With r2SCAN+rVV10//rev-vdW-DF2, we obtain for CH3CHCH* → CH3CCH* + H*, Al/Cu-terminated θ-CuAl2(101) (remark: not checked against measurements) a reaction energy with each species adsorbed separately of 0.17 eV. With r2SCAN+rVV10, we obtain for the etch step *Zr + *OH + HBr(g) → *Zr-Br + H2O(g) (HBr turning OH into H2O; once the site has reacted with 1 HBr) on bare monoclinic ZrO2(-111) (1.33 nm² cell) (remark: not checked against measurements; a higher saddle may lie on the way) an effective barrier including desorption, defined as the largest rise from any state to a later state of 0.54 eV. Calculations on substitutional bismuth on the cadmium site (BiCd) in ordered Mg0.75Cd0.25Te (space group P-43m) (an ordered alloy) with DD-RSH-CAM (remark: a charge may not be stable) yield a highest thermodynamically stable charge state of 2 e. Calculations on a surface O atom (bonded to 2 Ti, and to Ti of the adsorbate; 0.1 Å above the adsorbate-free surface's top heavy atom) beside the adsorbed product of the step Ti(OiPr)4 → Ti(OiPr)3* + OiPr* on pristine anatase TiO2(101) (coverage 0.86 per nm²) with HSE06 ΔSCF on r2SCAN+rVV10 geometries (remark: its lab check passed, but had no case like this; the product may have lower forms) yield an O 1s binding energy (referenced to the vacuum level of the adsorbate-free surface, calibrated to one measured line) of 536.04 eV and an O 1s binding energy shift relative to the substrate peak of 0.39 eV. Calculations on an O atom (bonded to 3 Ga at 1.85 to 2.02 Å) in amorphous ternary oxide containing indium and gallium in a mole ratio of 1 to 5 (defect-free, quenched sample 8) with LAK on r2SCAN geometries (remark: such values missed their lab check; a learned potential made the glass) yield a C_Q (e²qQ/h) of ¹⁷O of 6.49 MHz. Calculations on the gas-phase dissociative electron attachment e⁻ + WO2(NEt2)2 → WO2(NEt2)⁻ + NEt2 with ωB97M-V//ωB97X-D3(BJ) (remark: not checked against measurements) yield a thermodynamic energy threshold E_thr at 0 K of 2.04 eV. Calculations on the intermediate in the aqueous cleavage of the Si-Si bond of SiH2-Si on an edge of a ten-atom cage cut from silicon and capped with H, as on a (100) face (a cluster model of silicon) by water (helped by NH3) (3 further explicit waters, etchant at 1 mol/L, direct path with no adduct; at this point: with the bond broken and a new group on the center) with B3LYP-D4/C-PCM yield a d(Si–Si) for the bond to the leaving group of 4.196 Å, a new-bond length d(Si–O) of 1.672 Å and an entering group–reaction centre–leaving group bond angle of 44 °. Calculations on substitutional magnesium on the silicon site complexed with the fluorine interstitial (Mg_Si–F_i) in 4H-silicon carbide (space group P63mc) (4H polytype, charge -1, on the Si site with 4 C at 1.88 to 1.89 Å) with r²SCAN (remark: such values missed their lab check) yield an initial-state C 1s core-level shift ΔEB with respect to the perfect crystal for the atom at 3.2 Å from the defect centre of -0.11 eV, an initial-state ΔEB(Si 2p) w.r.t. perfect crystal (avg. of 2 atoms at r = 3.2 Å from defect center, lower-valued of 2 site types at this r) of -0.68 eV, a mean Si 2p BE shift vs. defect-free bulk in the initial-state approximation (2 atoms 3.2 Å from the defect centre, higher-valued of 2 groups at this distance) of -0.31 eV, an initial-state Si 2p core-level shift ΔEB with respect to the perfect crystal for the atom at 3.3 Å from the defect centre of -0.57 eV and an initial-state contribution to the C 1s XPS binding-energy shift from the pristine crystal, averaged over 2 atoms 3.4 Å from the defect centre of -0.18 eV. Calculations on a bilayer of HfSSe (S-Hf-Se from the bottom) on HfSe2 sliding from AbC AbC to AbC BcA stacking (sites lettered from the bottom, anions in capitals, strained to a common lattice) with LDA (remark: not checked against measurements) yield an a of 3.645 Å. Calculations on ZrO2 + 6.25 at.% La (cation basis), orthorhombic Pbca, antipolar, with 1.56% of O sites empty to balance the dopant charge (clamped to the polar phase's (001) plane at +1% biaxial strain, in its own lowest orientation, one quasi-random Zr30La2O63 cell) with LDA (remark: not checked against measurements) yield a smallest pseudocubic lattice constant of 4.981 Å, a length of the middle pseudocubic axis of 5.092 Å and a longest cell edge in the pseudocubic setting of 5.291 Å. Calculations on layered hexagonal AlN alloyed with Zn and Ti (8.33% and 8.33% of the cation sublattice, respectively), flat layers imposed (clamped to the wurtzite phase's (0001) plane at -1% biaxial strain, one quasi-random Al40Zn4Ti4N48 cell) with HSE06 on r2SCAN+rVV10 geometries (remark: not checked against measurements) yield a highest occupied eigenvalue with the wurtzite film's set to zero (anion alignment) of 1.02 eV and an E_CBM − E_CBM(wurtzite film), aligned at the anions of 0.36 eV. Calculations on H in place of one Cu atom 2.5 Å below the Cu(110) surface (H sits at the side of the vacancy, whose formation is included) with r2SCAN+rVV10 on rescaled rev-vdW-DF2 geometries (remark: the same calculation in rev-vdW-DF2 missed its lab check on pure metals) yield an E_f(H_Cu) with μ_H = ½ E(H2, g) and μ_Cu from bulk Cu of 1.23 eV and a solute segregation energy (zero at the corresponding site 3.7 Å deep, negative where this site is more stable) of -0.11 eV.